{"compound": "cubic Ta3ZrC4", "space_group": "Pm-3m", "method": "PBEsol+SOC", "plasma energy [eV]": 7.1, "root mean square Fermi speed [×10⁶ m/s]": 0.85, "states of both spins at Fermi level [per eV per atom]": 0.30, "electron phonon coupling lambda": 0.67, "transport electron phonon coupling": 0.86, "phonon energy below which half of the transport coupling lies [meV]": 17}
{"compound": "GdTe3", "space_group": "Cmcm", "method": "PBEsol", "plasma energy (carriers by spin, each) [eV]": 3.8, "states at Fermi level (carriers by spin, each) [per eV per atom]": 0.11, "electron phonon coupling lambda (carriers by spin, each)": 0.26, "transport electron phonon coupling (carriers by spin, each)": 0.35}
{"compound": "InTe", "space_group": "Fm-3m", "method": "r2SCAN", "plasma energy [eV]": 6.6, "root mean square Fermi speed [×10⁶ m/s]": 1.08, "coupling weighted logarithmic mean phonon energy [meV]": 8.2, "coupling weighted root mean square phonon energy [meV]": 9.4, "lambda times mean square phonon energy [meV²]": 70, "phonon energy below which half of lambda lies [meV]": 9.6}
{"compound": "Ca2CuAl3", "space_group": "P63/mmc", "method": "r2SCAN", "plasma energy (a) [eV]": 3.9, "plasma energy (c) [eV]": 3.0}
{"compound": "Hf4BiAsP2", "space_group": "P-6m2", "method": "r2SCAN", "plasma energy [eV]": 2.5, "root mean square Fermi speed [×10⁶ m/s]": 0.46, "states of both spins at Fermi level [per eV per atom]": 0.22, "electron phonon coupling lambda": 0.19, "transport electron phonon coupling": 0.21, "phonon energy below which half of the transport coupling lies [meV]": 14}
{"compound": "tetragonal In8Ag4Sr", "space_group": "I4/mmm", "method": "r2SCAN", "plasma energy (a) [eV]": 5.2, "plasma energy (c) [eV]": 5.4}
{"compound": "rhombohedral AlCo4Fe2Si", "space_group": "R-3m", "method": "PBEsol", "plasma energy (carriers by spin, majority) [eV]": 5.3, "states at Fermi level (carriers by spin, majority) [per eV per atom]": 0.19, "electron phonon coupling lambda (carriers by spin, majority)": 0.17, "transport electron phonon coupling (carriers by spin, majority)": 0.18, "plasma energy (carriers by spin, minority) [eV]": 1.5, "states at Fermi level (carriers by spin, minority) [per eV per atom]": 0.16}
{"compound": "antiperovskite La3InN", "space_group": "Pm-3m", "method": "r2SCAN", "plasma energy [eV]": 3.1, "root mean square Fermi speed [×10⁶ m/s]": 0.47, "coupling weighted logarithmic mean phonon energy [meV]": 14, "coupling weighted root mean square phonon energy [meV]": 20, "lambda times mean square phonon energy [meV²]": 130, "phonon energy below which half of lambda lies [meV]": 12}